Within PET-MAD-S 1.6 (machine-learned potential), Mg3CdS4 (P-43m, cubic) is found to have an energy of formation of -1.5 eV/atom.
Within SevenNet-l3i5 (machine-learned potential), SrRu2O6 (P-31m, trigonal) is found to have an energy of formation of -1.4 eV/atom.
Within mBEEF, Rb3K2AgSb2 (R-3m, rhombohedral) is found to have an energy of formation of -0.5 eV/atom.
Within rMS-RPBEl, Hf2MoVN2 (Pm, monoclinic) (remark: doubtful: it includes the strain energy of another functional's geometry) is found to have an energy of formation of -0.8 eV/atom.
Within HSE, MoW2AlN4 (P3m1, trigonal) is found to have an energy of formation of -0.3 eV/atom.
MgCu2SiS2Se2 (Fmm2) was studied in optB88-vdW, where its energy of formation equals -0.7 eV/atom.
Within SevenNet-l3i5 (machine-learned potential), AgSbF4 (P4/mmm, tetragonal) is found to have an energy of formation of -1.9 eV/atom.
ZrTa3Si4Te4 (I4mm, tetragonal) was studied in r²SCAN+rVV10, where its energy of formation equals -0.5 eV/atom.
Cs2LiCdF6 (I4/mmm, tetragonal) was studied in SevenNet-0 (machine-learned potential), where its energy of formation equals -2.3 eV/atom.
Within r²SCAN+SOC, TaNb2W3 (Amm2) is found to have an energy of formation of -0.1 eV/atom.
Y2Ni4Si2AsP (Amm2, orthorhombic) was studied in r²SCAN, where its energy of formation equals -1.0 eV/atom.
Zn5SSe3Te (R3m, rhombohedral) was studied in vdW-DF3-opt1, where its energy of formation equals -0.6 eV/atom.
D019 WIr3 (P63/mmc) was studied in GGA-PBEsol, where its energy of formation equals -0.4 eV/atom.
W5Al (P4/mmm, tetragonal) was studied in r²SCAN, where its energy of formation equals 0.1 eV/atom.
BaPdAlGa (R3m) was studied in r²SCAN, where its energy of formation equals -0.6 eV/atom.
ZrTiGeS6 (P3m1, trigonal) was studied in rVV10, where its energy of formation equals -1.1 eV/atom.
CsMgBeI5 (P1, triclinic) was studied in GGA-PBEsol, where its energy of formation equals -1.2 eV/atom.
Ta2GeSi3 (P4/nmm, tetragonal) was studied in HSE (remark: doubtful: it includes the strain energy of another functional's geometry), where its energy of formation equals -0.4 eV/atom.
Within GGA-PBEsol, AgInGa4S4Se4 (P-42m) is found to have an energy of formation of -0.5 eV/atom.
Within SevenNet-0 (machine-learned potential), BeZn2Ge3As6 (C2) is found to have an energy of formation of -0.2 eV/atom.
Within r²SCAN, W3Fe (R-3m) is found to have an energy of formation of 0.2 eV/atom.
CdSiPBi (I212121) was studied in PET-OMat-S (machine-learned potential), where its energy of formation equals 0.1 eV/atom.
Sn3Ge8Si (P3m1, trigonal) was studied in MACE-MPA-0 (machine-learned potential), where its energy of formation equals 0.1 eV/atom.
In2Al3GaP6 (P1, triclinic) was studied in GGA-PBEsol, where its energy of formation equals -0.4 eV/atom.
Sn3S2Te (P-3m1, trigonal) was studied in WC (remark: doubtful: it includes the strain energy of another functional's geometry), where its energy of formation equals -0.4 eV/atom.
LiCo2IO6 (R3) was studied in LDA (remark: doubtful: it includes the strain energy of another functional's geometry), where its energy of formation equals -1.3 eV/atom.
Within r²SCAN+D3(BJ), BeCd3O4 (I-42m, tetragonal) is found to have an energy of formation of -1.6 eV/atom.
Within GGA-PBEsol, SnSi9 (Imm2, orthorhombic) is found to have an energy of formation of 0.0 eV/atom.
Within LDA, YPd3Al2 (P6/mmm, hexagonal) is found to have an energy of formation of -0.9 eV/atom.
Within HSE06+D3(BJ), SiSTe (R-3m, rhombohedral) is found to have an energy of formation of -0.2 eV/atom.
Ta3WMo2 (P4/mmm) was studied in GGA-PBEsol, where its energy of formation equals -0.2 eV/atom.
Within HSE, CuHg2AlS4 (I-4, tetragonal) is found to have an energy of formation of -0.6 eV/atom.